Simulation summary

Q: What does r2SCAN give for TiMnO$_{2}$Br$_{2}$ (Pmm2)?
A: The computed band gap is 0.26 eV.

Q: What does WC give for Bi$_{4}$Se$_{3}$ (R$\bar{3}$m)?
A: The computed band gap is 0.00 eV.

Task: estimate the PBE result for rhombohedral NbKO$_{3}$ (uniaxial [11$\bar{2}$0] strain of -0.8%).
Answer: computed band gap 2.26 eV

Task: estimate the HSE06@PBE result for Al$_{2}$YLaO$_{6}$ (P4/mmm) (at 2.5 GPa).
Answer: computed band gap 4.87 eV

Task: estimate the PBE result for ordered Sn$_{0.125}$Si$_{0.375}$Ge$_{0.5}$ (P$\bar{4}$3m).
Answer: computed band gap 0.26 eV

Task: estimate the HSE06@PBE result for Rb2InGaSe4 (I-42m).
Answer: computed band gap 2.86 eV

Task: estimate the HSE06 result for ZnGePSb (I2$_{1}$2$_{1}$2$_{1}$) (lattice fixed to that of ZnSnPSb).
Answer: computed band gap 0.26 eV

Q: What does optB88-vdW give for AlBNAs (P$\bar{6}$m2) (uniaxial [11$\bar{2}$0] strain of +2%)?
A: The computed band gap is 0.00 eV.

Q: What does SCAN give for Sn$_{2}$GeSiO$_{8}$ (C2)?
A: The computed band gap is 3.22 eV.

Task: estimate the PBE result for Ni2B (I4/mcm) (-2% biaxial strain in the (100) plane).
Answer: computed band gap 0.00 eV
In experiments on unstrained Ni2B (I4/mcm), the band gap is 0 eV (metallic, no gap).

Q: What does r2SCAN give for ordered Sn$_{0.5}$Ge$_{0.5}$ (Cm) (-1% (001) biaxial strain)?
A: The computed band gap is 0.00 eV.

Q: What does HSE06@PBE give for GeSi5 (Pm) (+2.4% shear strain between [010] and [001])?
A: The computed band gap is 0.90 eV.

Task: estimate the GFN1-xTB (tight binding) result for CuAg$_{3}$I$_{4}$ (P$\bar{4}$3m) (+2.4% (110) biaxial strain).
Answer: computed band gap 2.58 eV

Q: What does TPSS give for Ir$_{3}$LaSi$_{2}$ (P6/mmm) (at 5 GPa)?
A: The computed band gap is 0.00 eV.

Task: estimate the PBEsol+U result for FeRbF$_{4}$ (P4/mmm).
Answer: computed band gap 3.39 eV

Q: What does r2SCAN give for Zn$_{3}$CdS$_{3}$Se (Cm) (+0.8% (001) biaxial strain)?
A: The computed band gap is 2.07 eV.